Simulation summary

NbRu4Ga3 [Pmmm, No. 47] was studied in DFT (r2SCAN), where its interband ε_2 at 3 eV equals 23 and its interband ε_2 at 5 eV equals 11. niobium dioxide (NbO2) [P-1, No. 2] was studied in DFT (r2SCAN), where its interband ε_2 at 3 eV equals 1.7 and its interband ε_2 at 5 eV equals 4.4. Within DFT (r2SCAN), SrAgZn2Ge [Imm2, No. 44] is found to have an interband ε_2 at 3 eV of 14 and an interband ε_2 at 5 eV of 5.1. Within r2SCAN+rVV10, BaSrCu2Sb2 [P-3m1, No. 164] is found to have an interband ε_2 at 3 eV of 8.5 and an interband ε_2 at 5 eV of 5.7. Within DFT (r2SCAN), BaPt2SnSb [P21/m, No. 11] is found to have an interband ε_2 at 3 eV of 8.2 and an interband ε_2 at 5 eV of 7.6. Within DFT (r2SCAN), CaPd2Sb2 [P4/nmm, No. 129] is found to have an interband ε_2 at 3 eV of 9.1 and an interband ε_2 at 5 eV of 7.4. Cu6InAl6 [Immm, No. 71] was studied in DFT (r2SCAN), where its interband ε_2 at 0.5 eV equals 157, its interband ε_2 at 0.75 eV equals 76, its interband ε_2 at 1 eV equals 40, its interband ε_2 at 1.25 eV equals 30, its interband ε_2 at 1.5 eV equals 26 and its interband ε_2 at 2 eV equals 28. Mg7Zn3 [P63mc, No. 186] was studied in DFT (r2SCAN), where its interband ε_2 at 3 eV equals 5.4 and its interband ε_2 at 5 eV equals 1.1. Within DFT (r2SCAN), Cr2IrAl2B2 [Cmmm, No. 65] is found to have an interband ε_2 at 0.5 eV of 15, an interband ε_2 at 0.75 eV of 6.2, an interband ε_2 at 1 eV of 12, an interband ε_2 at 1.25 eV of 20, an interband ε_2 at 1.5 eV of 22 and an interband ε_2 at 2 eV of 18. neodymium antimonide (NdSb) [Fm-3m, No. 225] was studied in r2SCAN+rVV10, where its interband ε_2 at 0.5 eV equals 2.7, its interband ε_2 at 0.75 eV equals 12, its interband ε_2 at 1 eV equals 17, its interband ε_2 at 1.25 eV equals 14, its interband ε_2 at 1.5 eV equals 12 and its interband ε_2 at 2 eV equals 11. Within DFT (r2SCAN), BaAuZnGe2 [I-4m2, No. 119] is found to have an interband ε_2 at 0.5 eV of 42, an interband ε_2 at 0.75 eV of 18, an interband ε_2 at 1 eV of 10, an interband ε_2 at 1.25 eV of 14, an interband ε_2 at 1.5 eV of 16 and an interband ε_2 at 2 eV of 16. VWCrMn [F-43m, No. 216] was studied in DFT (r2SCAN), where its interband ε_2 at 3 eV equals 28 and its interband ε_2 at 5 eV equals 17.